Computed values

| formula | space group | case | theory | remark | result |
|---|---|---|---|---|---|
| LiNbO3-type LiReO3 | - | - | r2SCAN meta-GGA | - | net moment 0.0 μB/atom |
| gamma-InSe | R3m | electrons | HSE06 + SOC | - | highest power factor over relaxation time (300 K) 1.4 ×10¹⁰ W/(m K² s); highest power factor over relaxation time (600 K) 3.9 ×10¹⁰ W/(m K² s); highest power factor over relaxation time (900 K) 14 ×10¹⁰ W/(m K² s) |
| tetragonal Ag2BeSnS4 | I-4 | - | r2SCAN meta-GGA | signs depend on the cell's orientation | electrons' part of the Pockels coefficient (r41) -2.29 pm/V; electrons' part of the Pockels coefficient (r63) -2.23 pm/V; electrons' part of the Pockels coefficient (r13) -3.11 pm/V; electrons' part of the Pockels coefficient (r51) -3.20 pm/V |
| orthorhombic BaY2Se4 | Pnma | - | r²SCAN+rVV10 and r²SCAN | - | strongest infrared line 151 cm-1; strongest infrared line's intensity 598 km/mol; total infrared intensity 2132 km/mol; highest polar longitudinal frequency 247 cm-1 |